DFT results

* TiAuIn [F-43m]: LDA hole effective mass (harmonic mean over directions) 0.951 m0, polycrystalline shear modulus in the Voigt-Reuss-Hill approximation 44.32 GPa, VRH-averaged elastic modulus E 119.6 GPa, elastic constant C11 178.2 GPa, elastic constant C12 108.5 GPa
* MgZn3Hg2S5Se [Cm]: MVS hole effective mass (harmonic mean over directions) 0.486 m0